Crystal  Case  Functional  Log10 of the forward rate constant in s⁻¹ (200 °C, per site at unit coverages)  Log10 of the forward rate constant in s⁻¹ (300 °C, per site at unit coverages)  Log10 of the forward rate constant in s⁻¹ (400 °C, per site at unit coverages)  Log10 of the backward rate constant in s⁻¹ (300 °C, per site at unit coverages)
hydrogen abstraction from H₂O* by acac*, yielding OH* and Hacac*, on Co(0001)  Hacac: acetylacetone (enol), acac: acetylacetonate  harmonic transition-state theory on RPBE//rev-vdW-DF2  7.2  8.0  8.6  11.0